DFT results

Task: estimate the PBEsol result for NdY3S6 (P2_1/m).
Answer: minimum interatomic distance 2.638 Å

Q: What does r2SCAN give for a neutral Al-on-As antisite in Al3P2As (P-4m2) (48-atom cell)?
A: The mean radial displacement of the defect's first coordination shell (positive outward) is 0.118 Å and the max. displacement of host atoms is 0.139 Å.

Q: What does PET-OMAD-S (machine-learned potential) give for neutral Ag on the Ca site (20-fold site) in Ca3Ag7Zn2 (C2/m) (36-atom simulation cell, with respect to the elemental phases)?
A: The energy of formation is 1.43 eV.

Task: estimate the HSE12s result for a two-dimensional structure of Pt2Se3Te (Pm) (2-layer slab) (remark: doubtful: this k-mesh is coarse for a metal).
Answer: EA 4.16 eV

Q: What does PBEsol give for a neutral B monovacancy in Ti2TaB6 (P-31m) (27-atom simulation cell, with respect to the elemental phases)?
A: The energy of formation is 1.96 eV.

Q: What does rSCAN give for O-site N (next to 2 Ca and 2 Sn) in Ca3Sn2O7 (Cmc2_1) (site fraction 1/14)?
A: The total spin magnetic moment of the cell is 1 μ_B and the highest spin moment of any atom is 0.586 μ_B.

Q: What does HSE06 give for the (10-10) surface of Sc2RhGa3 (P63/mmc) (13.6 Å film) (remark: doubtful: it includes the strain energy of another functional's geometry)?
A: The E_surf is 1.37 J/m2.

Task: estimate the PBEsol result for a (1 0 0) slab of PdNi4 (C2/m) (10.8 Å thick).
Answer: vacuum work function 4.95 eV

Q: What does HSE06+D3(BJ) give for ZrVSnSe6 (Cm)?
A: The calculated band gap Eg is 0.00 eV.

Task: estimate the SevenNet-l3i5 (machine-learned potential) result for Ga-site Ge in GaS (R-3m) (site fraction 1/14) (remark: doubtful: it includes the strain energy of another functional's geometry).
Answer: ΔE_sub 0.75 eV

Q: What does PBEsol give for a (010)-oriented film of NaGaO2 (≈7-Å-thick layer)?
A: The E_vac − E_VBM is 5.84 eV.

Task: estimate the HSE06 result for the (11-20) surface of TlCoBiCl6 (P312) (10.0 Å film).
Answer: E_surf 0.12 J/m2

Q: What does PBEsol give for a neutral Al-on-Mn antisite in MnGa4Al (I4/mcm) (24-atom cell)?
A: The DOS within ~0.4 eV of EF is 0.495 states/eV per atom, the spin polarization around the Fermi energy is -9.46 %, the total spin magnetic moment of the cell is 2.572 μ_B and the highest spin moment of any atom is 1.556 μ_B.

Q: What does r²SCAN+rVV10 give for a (1 0 1) slab of Ni3InAl2 (P4/mmm) (11.1 Å thick)?
A: The vacuum work function is 4.30 eV.

Q: What does HSE06 give for O-site S (next to 1 Nb) in InNbO4 (P2/c) (site fraction 1/16)?
A: The calculated largest gap near EF is 3.864 eV and the calculated HOMO-LUMO energy gap ΔEHL is 3.864 eV.

Q: What does PBEsol+DMFT give for a (1 1 0) slab of inverse Heusler Fe2CoSi (5.9 Å thick)?
A: The max. long-lived d moment (PM state) is 2.496 μ_B and the largest instantaneous d-shell magnetic moment is 2.722 μ_B.

Q: What does r²SCAN+rVV10 give for a (1 1 1) slab of VPd3 (Pm-3m) (11.1 Å thick)?
A: The DOS within ~0.2 eV of EF is 0.840 states/eV per atom, the spin polarization around the Fermi energy is 56.01 % and the highest spin moment of any atom is 2.117 μ_B.

Task: estimate the r2SCAN result for a neutral Al monovacancy in BiRu2AlO6 (R3) (40 atoms per supercell).
Answer: mean radial displacement of the defect's first coordination shell (positive outward) 0.296 Å and max. displacement of host atoms 0.338 Å

Q: What does r²SCAN+SOC give for a neutral Au monovacancy in MgAuCu2 (P4/mmm) (32 atoms per supercell)?
A: The DOS within ~0.4 eV of EF is 0.295 states/eV per atom.

Q: What does LDA (VWN) give for CsAgF3 (I4/mcm)?
A: The calculated band gap Eg is 0.00 eV.

Q: What does r2SCAN give for Mg substituting for Al (site 1 of 2) in In2Al3N5 (C2) (1 in 9)?
A: The total spin magnetic moment of the cell is 1 μ_B and the highest spin moment of any atom is 0.169 μ_B.

Task: estimate the HSE06 result for a neutral Al monovacancy (site 2 of 3) in Ga2Al3N4P (R3m) (30 atoms per supercell).
Answer: DOS within ~0.4 eV of EF 0.054 states/eV per atom

Q: What does PBEsol give for the (11-20) surface of KAuCl2 (P63/mmc) (5.0 Å film)?
A: The E_vac − E_VBM is 6.59 eV.

Q: What does r2SCAN give for a (11-20) slab of PtPd (P-6m2) (6.8 Å thick) (remark: doubtful)?
A: The DOS within ~0.2 eV of EF is 1.784 states/eV per atom.